DFT results

Formula & Symmetry & Theory & Remark & Result \\
\hline
Np$_{2}$MnIr$_{3}$ & R$\bar{3}$m, No. 166 & r2SCAN meta-GGA & - & first-neighbor distance r(Mn–Ir) 2.60 Å; first-neighbor distance r(Np–Ir) 3.02 Å \\
Na$_{2}$CaSnAs$_{2}$ & Pmc2$_{1}$, No. 26 & r2SCAN+rVV10 & - & Sn 5s PDOS per atom integrated over occupied states 1.6; band center ε_5s − E$_{VBM}$ of occupied Sn states -6.97 eV; Sn 5p PDOS per atom integrated over occupied states 2.6; As 4s PDOS per atom integrated over occupied states 1.7; band center ε_4s − E$_{VBM}$ of occupied As states -10.29 eV; As 4p PDOS per atom integrated over occupied states 4.3 \\
Rb$_{3}$PaS$_{4}$ & Cmmm, No. 65 & r2SCAN+rVV10 & - & ⟨V$_{Bader}$⟩(Rb) 28.9 Å³; ⟨V$_{Bader}$⟩(Pa) 19.6 Å³; ⟨V$_{Bader}$⟩(S) 35.4 Å³ \\
Mg$_{5}$Ga & Amm2, No. 38 & r2SCAN meta-GGA & - & optical absorption per unit volume of a small spherical particle in water between 400 and 700 nm 5.0 μm²/μm³; optical absorption per unit volume of a small spherical particle in water between 700 and 1350 nm 1.3 μm²/μm³ \\
ScCrPt$_{4}$Ga$_{2}$ & P4/mmm, No. 123 & r2SCAN meta-GGA & - & mean Bader effective charge Q$_{B}$ of Sc 1.64 e; mean Bader effective charge Q$_{B}$ of Cr 1.01 e; mean Bader effective charge Q$_{B}$ of Pt -0.95 e; mean Bader effective charge Q$_{B}$ of Ga 0.57 e \\
YTiTaIr2 & I-4m2 & r2SCAN meta-GGA & metallic, and in good metals electrons carry most of the heat & K/G 3.20; longitudinal elastic wave velocity (v$_{l}$) 4.54 km/s; v$_{t}$ 2.13 km/s; Debye velocity 2.40 km/s; Θ$_{D}$ 264 K; minimal lattice thermal conductivity (k$_{min}$) 0.67 W/m·K \\
La$_{2}$Co$_{2}$SiC & Immm, No. 71 & r2SCAN meta-GGA & - & N_5d(E$_{F}$) of La in states/(eV·La atom) 0.59; N_4f(E$_{F}$) of La in states/(eV·La atom) 0.063; N_3d(E$_{F}$) of Co in states/(eV·Co atom) 0.66; N_3p(E$_{F}$) of Si in states/(eV·Si atom) 0.32; N_2p(E$_{F}$) of C in states/(eV·C atom) 0.20 \\
ordered NiPtSn$_{0.5}$Si$_{0.5}$ & P4mm, No. 99 & r2SCAN meta-GGA & - & interband ε$_{2}$ at 3 eV 16; interband ε$_{2}$ at 5 eV 9.3 \\
CsNaThO$_{3}$ & P2$_{1}$/m, No. 11 & HSE06 hybrid DFT & - & computed min. direct gap 4.34 eV; computed E$_{gap}$ with SO coupling 4.05 eV; computed min. direct gap (incl. SOC) 4.08 eV \\
NaBaPt$_{2}$Pb$_{4}$ & Amm2, No. 38 & r2SCAN meta-GGA & - & R at λ = 450 nm 48 %; R at λ = 550 nm 50 %; R at λ = 633 nm 48 %; R at λ = 650 nm 47 % \\
Rb$_{4}$CuAgP$_{2}$ & C2/m, No. 12 & r2SCAN+rVV10 & - & Rb 4p PDOS per atom integrated over occupied states 6.0; band center ε_4p − E$_{VBM}$ of occupied Rb states -12.28 eV; Cu 3d PDOS per atom integrated over occupied states 9.8; band center ε_3d − E$_{VBM}$ of occupied Cu states -2.05 eV; Ag 4d PDOS per atom integrated over occupied states 9.8; band center ε_4d − E$_{VBM}$ of occupied Ag states -4.35 eV \\
MgSi & Cmcm & r2SCAN meta-GGA & - & shortest Si–Si distance 2.39 Å; first-neighbor distance r(Mg–Si) 2.75 Å \\
IrPd2Bi4 & C2/m & r2SCAN meta-GGA & - & ρ × λ (worst axis) 26.3 ×10⁻¹⁶ Ω m² \\
Cs$_{2}$Co$_{2}$PtSe$_{4}$ & Fmmm, No. 69 & r2SCAN+rVV10 & - & first-neighbor distance r(Co–Se) 2.37 Å; first-neighbor distance r(Pt–Se) 2.47 Å; first-neighbor distance r(Cs–Se) 3.59 Å \\
SrCa$_{4}$Cu$_{2}$N$_{4}$ & P4/ncc, No. 130 & r2SCAN meta-GGA & - & first-neighbor distance r(Cu–N) 1.85 Å; first-neighbor distance r(Ca–N) 2.40 Å; first-neighbor distance r(Sr–N) 2.74 Å \\
Cu$_{3}$ScTe$_{4}$ & P$\bar{4}$3m, No. 215 & r2SCAN+rVV10 & - & first-neighbor distance r(Cu–Te) 2.62 Å; first-neighbor distance r(Sc–Te) 2.75 Å \\
LuYO$_{3}$ & C2, No. 5 & HSE06 hybrid DFT & - & computed min. direct gap 5.57 eV; computed E$_{gap}$ with SO coupling 5.54 eV; computed min. direct gap (incl. SOC) 5.54 eV \\
La$_{3}$YMg$_{2}$ & P2/m, No. 10 & r2SCAN meta-GGA & - & calculated density 4.61 g cm⁻³ \\
Ni5Pt & Amm2 & r2SCAN meta-GGA & - & mean Bader effective charge Q$_{B}$ of Ni 0.11 e; mean Bader effective charge Q$_{B}$ of Pt -0.56 e \\
Ba3CaPb2O6 & P-3m1 & r2SCAN meta-GGA & - & E$_{form}$ -2.38 eV per atom \\
KLuAgTe$_{3}$ & P2$_{1}$/m, No. 11 & r2SCAN+rVV10 & - & lutetium electric field gradient (V$_{zz}$) -7.14 ×10²¹ V/m²; EFG asymmetry (Lu) 0.75; Lu NQCC (absolute value) 602 MHz; highest-frequency Lu NQR line 121 MHz \\
Hf$_{3}$Pd$_{12}$Bi & P4/mmm, No. 123 & r2SCAN meta-GGA & - & bismuth electric field gradient (V$_{zz}$) 12.0 ×10²¹ V/m²; EFG asymmetry (Bi) 0.00; Bi NQCC (absolute value) 122 MHz; highest-frequency Bi NQR line 20.4 MHz \\
C$_{14}$H$_{13}$NO & Pc, No. 7 & r2SCAN+rVV10 & - & E$_{form}$ -0.09 eV per atom \\
V$_{5}$Ge$_{2}$Si & I4/mcm, No. 140 & r2SCAN meta-GGA & - & net spin moment 0.00 μ_B/atom \\